crystal; space group; case; theory; result
orthorhombic Ca3Pd2Cu; Pnma; (101) slab; RPBE; DFT (RPBE) adsorption energy for N* 0.08 eV
monoclinic Ba2PaP3; C2/m; (131) slab; r2SCAN meta-GGA; E_surf 0.51 J/m²